Computed values

Zr2CBi in #194 by r2SCAN -> absorption of a small sphere in water (400 to 700 nm) 18 μm²/μm³, absorption of a small sphere in water (700 to 1350 nm) 5.6 μm²/μm³
ZrCo4Ni in F-43m by r2SCAN -> mean Bader charge (Zr) 1.59 e, mean Bader charge (Co) -0.33 e, mean Bader charge (Ni) -0.25 e
Ba8SrCa3W4O24 in #2 by r2SCAN -> energy above hull 2 meV/atom, cohesive energy 6.16 eV/atom, density 6.68 g/cm³, formation energy with spin-orbit coupling -3.045 eV/atom
Ba6RhPd2Ag in #146 by r2SCAN -> formation energy -0.33 eV per atom
C13H9Cl2NO3S in #2 by HSE06 -> calculated band gap 4.53 eV
C32H34 in #2 by r2SCAN+rVV10 -> distance to the next valence band 0.23 eV
C9H9N3O6RbS2V in P-1 by r2SCAN+rVV10 -> shear modulus 5.8 GPa, Young's modulus 15.6 GPa, Poisson ratio 0.35, density 2.10 g/cm³, hydrostatic bulk modulus 16.4 GPa, universal anisotropy index 2.9
KTi2Cl7 in #11 by r2SCAN+U+rVV10 -> quadrupole coupling size (Ti) 35.4 MHz, highest NQR line (Ti) 7.59 MHz
Sc6Co5Pd in #65 by r2SCAN + SOC -> orbital moments (spins along b, Pd) 0.014 μB, orbital moments (spins along a, Pd) 0.013 μB
CePt2Si2 in #129 by r2SCAN -> largest spin moment within a sphere 0.86 μB
Mg3Ni8Sn in #160 by r2SCAN -> mean Bader basin volume (Mg) 5.5 Å³, mean Bader basin volume (Ni) 15.0 Å³, mean Bader basin volume (Sn) 19.1 Å³
La2PtGa2 in #12 by r2SCAN -> resistivity times mean free path along worst axis 43.4 ×10⁻¹⁶ Ω m²
SrRuO3 in #62 by r2SCAN -> states at the Fermi level 0.24 per eV per atom
SrSe3 in #41 by r2SCAN+rVV10 shifted to the HSE06 gap -> calculated onset above band gap 0.14 eV, onset of direct absorption at 10 per μm 2.43 eV, direct absorption at 589 nm 4.6 per μm, efficiency of an ideal solar cell 0.5 μm thick by direct absorption 27.0 %
Sc2AgSn in #225 by r2SCAN -> nearest neighbours (Sc–Ag) 3.02 Å, nearest neighbours (Sc–Sn) 3.02 Å
Y3AgIn2 in #164 by r2SCAN -> mean Bader basin volume (Y) 18.0 Å³, mean Bader basin volume (Ag) 30.2 Å³, mean Bader basin volume (In) 35.3 Å³
BaCa2Ag2In2 in #166 by r2SCAN -> mean Bader charge (Ba) 1.29 e, mean Bader charge (Ca) 1.30 e, mean Bader charge (Ag) -0.89 e, mean Bader charge (In) -1.05 e
RbCrP2S7 in #5 by r2SCAN -> electron density of states mass 7.5 m_e, effective density of conduction states at 300 K 5.1e+20 per cm³, distance to the next conduction band of its spin 0.04 eV, hole mass 5.0 m_e, hole density of states mass 4.4 m_e, effective density of valence states at 300 K 2.3e+20 per cm³
CuC5N2H5I in P-1 by r2SCAN+rVV10 -> elastic constant (C24) -14.2 GPa, elastic constant (C25) 6.2 GPa, elastic constant (C26) -5.8 GPa, elastic constant (C34) -27.9 GPa, elastic constant (C35) 9.4 GPa, elastic constant (C36) -7.5 GPa
La6P2NSe3 in #12 by r2SCAN+rVV10 -> reflectance (450 nm) 26 %, reflectance (550 nm) 21 %, reflectance (633 nm) 13 %, reflectance (650 nm) 11 %
Zr2SiAsTe2 in #115 by r2SCAN+rVV10 -> absorption of a small sphere in water (400 to 700 nm) 9.1 μm²/μm³, absorption of a small sphere in water (700 to 1350 nm) 6.6 μm²/μm³
Pb3O2(SO4) in #63 by r2SCAN+rVV10 -> mean Bader basin volume (Pb) 25.9 Å³, mean Bader basin volume (S) 3.5 Å³, mean Bader basin volume (O) 15.6 Å³
C11H9FN2O3 in #2 by HSE06 -> calculated band gap 4.42 eV
LaScMoO6 in #149 by r2SCAN -> distance to the next valence band 0.14 eV
Ni3Ga in #194 by r2SCAN -> elastic constant (C11) 321 GPa, elastic constant (C12) 154 GPa, elastic constant (C13) 122 GPa, elastic constant (C33) 371 GPa, elastic constant (C44) 67.9 GPa
Na4NiMn3S8 in #166 by r2SCAN -> plasma frequency 1.77 eV, rms Fermi velocity 2.92 ×10⁵ m/s, resistivity times mean free path 49.0 ×10⁻¹⁶ Ω m², lowest plasma frequency 1.00 eV, highest plasma frequency 2.05 eV, resistivity times mean free path along best axis 37.2 ×10⁻¹⁶ Ω m²
Mg2Mn3O7 in #2 by r2SCAN+U -> elastic constant (C24) -18.5 GPa, elastic constant (C25) 4.6 GPa, elastic constant (C26) 13.2 GPa, elastic constant (C34) 0.8 GPa, elastic constant (C35) -7.8 GPa, elastic constant (C36) 17.6 GPa
CaZrRh in P4/nmm by r2SCAN -> field gradient Vzz (Ca) -1.31 ×10²¹ V/m², field gradient's asymmetry (Ca) 0.00, quadrupole coupling size (Ca) 1.29 MHz, highest NQR line (Ca) 0.276 MHz, field gradient Vzz (Zr) 5.46 ×10²¹ V/m², field gradient's asymmetry (Zr) 0.00
Ni2Cu2Zn in #12 by r2SCAN -> field gradient Vzz (Ni) -1.41 ×10²¹ V/m², field gradient's asymmetry (Ni) 0.86, quadrupole coupling size (Ni) 5.52 MHz, highest NQR line (Ni) 3.08 MHz, field gradient Vzz (Cu) 0.94 ×10²¹ V/m², field gradient's asymmetry (Cu) 0.84
zinc-blende MgSe in F-43m by r2SCAN + SOC -> valence split off energy 0.38 eV, valence spin splitting 0.00 meV, conduction spin splitting 0.00 meV
NdCuAl3 in I4mm by r2SCAN -> colour CIELAB (L*) 80, colour CIELAB (a*) 0.00, colour CIELAB (b*) 0.00, colour CIELAB (C*) 0.00
Sc4ZrRu in #123 by r2SCAN -> field gradient Vzz (Zr) 3.27 ×10²¹ V/m², field gradient's asymmetry (Zr) 0.00, quadrupole coupling size (Zr) 13.9 MHz, highest NQR line (Zr) 4.18 MHz, field gradient Vzz (Ru) 5.08 ×10²¹ V/m², field gradient's asymmetry (Ru) 0.00